First-principles data

compound  space group  theory  result
Nb₅RuTi₂  Pbam, no. 55  DFT (r2SCAN)  electric field gradient Vzz at Ti -0.43 ×10²¹ V/m²; ηQ(Ti) 0.94; unsigned quadrupole coupling constant (QCC) of Ti 2.59 MHz; highest NQR transition frequency for Ti 0.502 MHz; electric field gradient Vzz at Ru -7.23 ×10²¹ V/m²; ηQ(Ru) 0.56
KPtAtO6  P312  DFT (r2SCAN)  electric field gradient Vzz at O -14.9 ×10²¹ V/m²; ηQ(O) 0.61; unsigned quadrupole coupling constant (QCC) of O 9.20 MHz; highest NQR transition frequency for O 2.60 MHz